Simulation summary

compound & space group & system & theory & result \\
\hline
Ba6NiAu & P-31c & +2.25% shear strain between [1-100] and [0001] & r²SCAN & DOS within ~0.4 eV of E$_{F}$ 0.912 states/eV per atom; total energy per atom referenced to zero strain 0.529 meV per atom; shearing stress (τ) 0.148 GPa \\
Ta2V2Cr7FeMo4 & I-42m & - & GGA-PBEsol & DOS within ~0.4 eV of E$_{F}$ 0.753 states/eV per atom; DOS spin polarization near E$_{F}$ 8.62 %; largest atomic spin magnetic moment 0.696 μB \\
La$_{6}$Sn$_{3}$S$_{2}$ & I4/mmm & - & GGA-PBEsol & DOS within ~0.4 eV of E$_{F}$ 0.692 states/eV per atom \\
MnNi$_{3}$Ga$_{2}$ & P-3m1 & up-up-down magnetic order & r²SCAN & DOS within ~0.4 eV of E$_{F}$ 0.543 states/eV per atom; DOS spin polarization near E$_{F}$ -10.38 %; largest atomic spin magnetic moment 3.786 μB \\
Ag13In3 & Amm2 & +1% uniaxial strain along [100] & LDA & DOS within ~0.4 eV of E$_{F}$ 0.296 states/eV per atom \\
AuZn5 & P21/m & -0.75% biaxial strain in the (010) plane & GGA-PBEsol & DOS within ~0.4 eV of E$_{F}$ 0.265 states/eV per atom; total energy per atom referenced to zero strain 0.774 meV per atom; average of the two in-plane principal stresses (tension taken as positive) -0.798 GPa \\
Ag$_{9}$Zn$_{2}$ & C2/m & - & vdW-DF-cx & DOS within ~0.4 eV of E$_{F}$ 0.266 states/eV per atom \\
hcp Fe & P6$_{3}$/mmc & up-up-down magnetic order & GGA-PBEsol & DOS within ~0.4 eV of E$_{F}$ 1.274 states/eV per atom; relative energy ΔE (FM start = 0) 0.000 meV per Fe atom \\
Fe$_{2}$Al$_{9}$ & P2$_{1}$/c & - & PBEsol+SOC & DOS within ~0.4 eV of E$_{F}$ 0.465 states/eV per atom \\
GdAg$_{2}$In & P4/mmm & ordered P4/mmm structure with 33% unlike-atom pairs & GGA-PBEsol & DOS within ~0.4 eV of E$_{F}$ 1.125 states/eV per atom; DOS spin polarization near E$_{F}$ -47.89 %; largest atomic spin magnetic moment 7.032 μB; configurational energy (Fm-3m ordering taken as zero) 188.1 meV per atom \\
HfZr$_{2}$Co$_{9}$ & R-3m & under biaxial strain of +2% in the (0001) plane, other dimensions fixed & GGA-PBEsol & DOS within ~0.4 eV of E$_{F}$ 1.593 states/eV per atom; total energy per atom referenced to zero strain 16.31 meV per atom; average of the two in-plane principal stresses (tension taken as positive) 9.770 GPa \\
LaAu$_{7}$O$_{12}$ & Im-3 & - & GGA-PBEsol & DOS within ~0.4 eV of E$_{F}$ 0.303 states/eV per atom \\
Ti$_{2}$TaMoGeSi & Pm & [001], [010] shear strain component = +2.4% & MS0 & DOS within ~0.4 eV of E$_{F}$ 0.642 states/eV per atom \\
LaPdSb$_{2}$ & P4/nmm & cell parameters taken from UPdSb$_{2}$ & r²SCAN & DOS within ~0.4 eV of E$_{F}$ 0.573 states/eV per atom \\
Os$_{2}$PO$_{5}$ & I4$_{1}$/amd & uniaxial strain ∥ [001]: -1% & BLYP & DOS within ~0.4 eV of E$_{F}$ 0.122 states/eV per atom \\
Co4Si & I4/m & spins ferromagnetic & PBEsol+SOC & DOS within ~0.4 eV of E$_{F}$ 1.299 states/eV per atom; largest atomic spin magnetic moment 1.177 μB; magnitude of the largest atomic orbital magnetic moment 0.058 μB \\
TiNiPt$_{2}$AlGa & Pmm2 & ordered Pmm2 structure with 50% unlike-atom pairs & HSE06 & DOS within ~0.4 eV of E$_{F}$ 0.475 states/eV per atom \\
Co5Cu2Ti7 & P4/mmm & - & BEEF-vdW & DOS within ~0.4 eV of E$_{F}$ 1.221 states/eV per atom \\
Ni2Pd4Cu3Al3 & P3m1 & on the lattice of Ni2Pd4Cu3Sn3 & revTPSS & DOS within ~0.4 eV of E$_{F}$ 0.605 states/eV per atom \\
CoPd2 & Cmcm & spins 90° spiral & WC & DOS within ~0.4 eV of E$_{F}$ 1.592 states/eV per atom; largest atomic spin magnetic moment 1.983 μB; E − E(parallel-spin start) 191.0 meV per Co atom \\
LaCo$_{2}$Ge$_{2}$ & I4/mmm & - & HSE06 & DOS within ~0.4 eV of E$_{F}$ 0.296 states/eV per atom \\
Cu2CdSnTe4 & P1 & - & LDA & DOS within ~0.4 eV of E$_{F}$ 0.336 states/eV per atom \\
MgZrIrCo & P-43m & - & LDA & DOS within ~0.4 eV of E$_{F}$ 0.494 states/eV per atom; DOS spin polarization near E$_{F}$ 2.82 %; largest atomic spin magnetic moment 0.487 μB \\
GeSn3S7Te & P3m1 & - & SOGGA & DOS within ~0.4 eV of E$_{F}$ 0.182 states/eV per atom \\